Computed values

The (100) surface of NaCaClBr<sub>2</sub> (space group Cmcm, no. 63) (thickness t = 4.1 Å) was studied in HSE06, where its ionization potential equals 7.60 eV.
The (11-20) surface of CdInAsS (space group R3m) (6.3 Å film) was studied in PBEsol, where its ionization potential equals 5.36 eV.
Within HISS, the (100) surface of tetragonal KBH<sub>4</sub> (thickness t = 11.6 Å) is found to have an ionization potential of 7.89 eV.
Within rev-vdW-DF2, a sheet of IrSF (space group P3m1) (1 layer) (remark: doubtful) is found to have an ionization potential of 5.86 eV.
Within HSEsol+SOC, the (010) surface of K<sub>4</sub>ThO<sub>4</sub> (space group C2/m, no. 12) (thickness t = 3.7 Å) is found to have an ionization potential of 3.23 eV.
The (100) surface of Cu2SiSSe2 (space group Cmc21) (5.7 Å film) was studied in MS-PBEl, where its ionization potential equals 4.97 eV.
A two-dimensional structure of SnAt<sub>2</sub> (space group P6<sub>3</sub>mc, no. 186) (1 ML) was studied in rVV10, where its ionization potential equals 5.63 eV.
The (11-20) surface of AuCoS<sub>2</sub> (space group P6<sub>3</sub>/mmc, no. 194) (thickness t = 8.3 Å) was studied in r²SCAN, where its ionization potential equals 5.69 eV.
Within HSE06, the (11-20) surface of Cd<sub>4</sub>ZnS<sub>4</sub>Se (space group R3m, no. 160) (thickness t = 4.1 Å) is found to have an ionization potential of 6.56 eV.
The (100) surface of Ag<sub>3</sub>AsS<sub>4</sub> (space group I-42m, no. 121) (thickness t = 8.4 Å) was studied in HSE06, where its ionization potential equals 6.48 eV.
Within LDA, the (100) surface of BaSrSi (space group Pnma, no. 62) (thickness t = 8.4 Å) is found to have an ionization potential of 0.91 eV.
A sheet of BiSbS3 (space group C2/m) (2 layers) was studied in HSE06+D3, where its ionization potential equals 6.39 eV.
Within PBEsol, the (110) surface of chalcopyrite AgInSe2 (space group I-42d) (6.4 Å film) is found to have an ionization potential of 5.63 eV.
Within PBEsol+D3, the (11-20) surface of SrInAlGe<sub>2</sub> (space group P3m1, no. 156) (thickness t = 8.7 Å) is found to have an ionization potential of 3.64 eV.
Within PBEsol, the (010) surface of Cd<sub>4</sub>HgS<sub>3</sub>Te<sub>2</sub> (space group Cm, no. 8) (thickness t = 8.6 Å) is found to have an ionization potential of 5.56 eV.
The (110) surface of Bi<sub>3</sub>InTe<sub>6</sub> (space group Cmc2<sub>1</sub>, no. 36) (thickness t = 9.6 Å) was studied in PBEsol, where its ionization potential equals 5.30 eV.
A sheet of CrTe2I (space group C2/m) (2 layers) was studied in r2SCAN+D3(BJ), where its ionization potential equals 5.35 eV.
The (100) surface of TlF<sub>3</sub> (space group Pnma, no. 62) (thickness t = 8.8 Å) was studied in r²SCAN, where its ionization potential equals 8.57 eV.
The (100) surface of MgZn2S2Te (space group Imm2) (6.0 Å film) was studied in PBEsol, where its ionization potential equals 5.19 eV.
Within r2SCAN+D3(BJ)-ATM, the (100) surface of K2CdGeO4 (space group I-4) (11.8 Å film) is found to have an ionization potential of 5.89 eV.
Within PBEsol+U+SOC, a sheet of NiC4N2H8O4 (space group C2/m) (1 layer) is found to have an ionization potential of 5.93 eV.
The (001) surface of Cd<sub>3</sub>O<sub>2</sub>Cl<sub>2</sub> (space group P2<sub>1</sub>/c, no. 14) (thickness t = 14.9 Å) was studied in EV93, where its ionization potential equals 5.62 eV.
The (100) surface of YAgS<sub>2</sub> (space group C2, no. 5) (thickness t = 16.6 Å) was studied in TASK, where its ionization potential equals 6.20 eV.
Within PBEsol, the (010) surface of Ba<sub>2</sub>Zn<sub>2</sub>PAsO (space group Cm, no. 8) (thickness t = 4.0 Å) is found to have an ionization potential of 3.26 eV.
Within TASK, the (010) surface of KCl<sub>2</sub> (space group C2/m, no. 12) (thickness t = 10.8 Å) is found to have an ionization potential of 5.85 eV.
Within r²SCAN, the (100) surface of ordered In<sub>0.2</sub>Al<sub>0.8</sub>P (space group I-4, no. 82) (thickness t = 13.1 Å) is found to have an ionization potential of 5.25 eV.
The (010) surface of ScVO<sub>4</sub> (space group P2/c, no. 13) (thickness t = 10.4 Å) was studied in MS1, where its ionization potential equals 7.81 eV.
The (11-20) surface of CsMnBiCl6 (space group P312) (6.8 Å film) was studied in r²SCAN, where its ionization potential equals 6.89 eV.
A sheet of InSe was studied in rSCAN, where its ionization potential equals 6.26 eV.
The (11-20) surface of KBiSTe (space group R3m, no. 160) (thickness t = 8.6 Å) was studied in HSE06, where its ionization potential equals 4.89 eV.
The (100) surface of K<sub>5</sub>H<sub>3</sub>F<sub>2</sub> (space group C2/m, no. 12) (thickness t = 11.1 Å) was studied in PBEsol, where its ionization potential equals 2.78 eV.
Within HSE06, the (110) surface of Sr<sub>2</sub>Sn<sub>3</sub>O<sub>8</sub> (space group C2/m, no. 12) (thickness t = 5.6 Å) is found to have an ionization potential of 6.33 eV.